First-principles data

We ran r2SCAN meta-GGA on an O atom (bonded to 1 In, 1 Ga and 1 Zn; 3.29 Å from the defect) at an O vacancy holding one H (charge -1; as H on metal; the missing O was bonded to 2 Ga and 1 Zn; nearest metals Ga at 1.8 Å, Ga at 1.9 Å, Zn at 2.4 Å, Zn at 3.1 Å and Zn at 3.3 Å) in a-InGaZnO₄ (low density, 5.24 g/cc) (remark: such values missed their lab check; a learned potential made the glass; metals trap two of the electrons, and in HSE06 such forms are almost never as stable as charge +1) and found that its ¹⁷O C_Q is 4.65 MHz and its asymmetry ηQ of the quadrupole coupling tensor is 0.43.